Computed values

We ran transition-state theory on r2SCAN+rVV10 on the etch step *Cu + *I → CuI(g) (the Cu is an adatom, and takes I from the terrace) on Cu(111) with 1.1 I per nm² on its terrace (0.88 nm² cell) (remark: not checked against measurements; a higher saddle may lie on the way; the products lie above the transition state) and found that its log10 of the rate constant of crossing the barrier in s⁻¹ (25 °C) is 11.5, its log10 of the rate constant of crossing the barrier in s⁻¹ (250 °C) is 11.8 and its log10 of the rate constant of crossing the barrier in s⁻¹ (600 °C) is 12.0.
When the reaction O-Co(C5H5)* + H2O + H2O → O-Co(OH)* + CpH + H2O (co-reactant's ligand exchange; following O-H* + CoCp2 → O-Co(C5H5)* + CpH; the grafted Co is bonded to one O and one OH of the surface) on hydroxylated α-cristobalite SiO2(101) with 4.9 single silanols per nm² (surface supercell of 1.63 nm²) is calculated with transition-state theory on HSE06-D3(BJ)//r2SCAN+rVV10 (remark: r2SCAN+rVV10 missed its lab check on barriers; a spin crossing wasn't calculated; the products lie above the transition state; the reference surface isn't in its lowest form; the reference surface relaxed to a lower form), the log10 of the rate constant of crossing the barrier in s⁻¹ (from the adsorbed state, 100 °C) is -14.1, the log10 of the rate constant of crossing the barrier in s⁻¹ (from the adsorbed state, 200 °C) is -8.8, the log10 of the rate constant of crossing the barrier in s⁻¹ (from the adsorbed state, 300 °C) is -5.4 and the log10 of the rate constant of crossing the barrier in s⁻¹ (from the adsorbed state, 400 °C) is -3.1.
We ran transition-state theory on rev-vdW-DF2//r2SCAN+rVV10 on the etch step (*Si)Si(OH)3 + H2O(g) + H2O(g) → *SiH + H2O(g) + Si(OH)4(g) (H2O breaking the last Si-Si back bond, with a second H2O as the proton's relay; once the site has reacted with 2 H2O) on Si(111) with a monolayer of H (one on each outermost Si atom) (in-plane cell area of 1.15 nm²) (remark: r2SCAN+rVV10 missed its lab check on barriers) and found that its log10 of the rate constant of crossing the barrier in s⁻¹ (from an intermediate, 25 °C) is -9.8, its log10 of the rate constant of crossing the barrier in s⁻¹ (from an intermediate, 250 °C) is -1.0 and its log10 of the rate constant of crossing the barrier in s⁻¹ (from an intermediate, 600 °C) is 3.7.
We ran transition-state theory on HSE06-D3(BJ)//r2SCAN+rVV10 on the reaction SiH2Cl* → SiH2* + Cl* (decomposition of an adsorbed fragment; the group's Cl moves to a surface Si atom that is three or more bonds from its site, and its Si atom bonds to a surface Si atom that is two bonds from its site) at the two atoms of one dimer (Si-SiH2Cl and Si-Cl) on otherwise adsorbate-free Si(001) 2×1 surface with one P atom in the subsurface directly under the adsorption site (surface supercell of 2.36 nm²) (remark: r2SCAN+rVV10 missed its lab check on barriers; a state with two lone dangling bonds may have a lower, spin-polarized form) and found that its log10 of the rate constant of crossing the barrier in s⁻¹ (400 °C) is 8.6, its log10 of the rate constant of crossing the barrier in s⁻¹ (600 °C) is 9.4, its log10 of the rate constant of crossing the barrier in s⁻¹ (800 °C) is 9.9 and its log10 of the rate constant of crossing the barrier in s⁻¹ (1000 °C) is 10.3.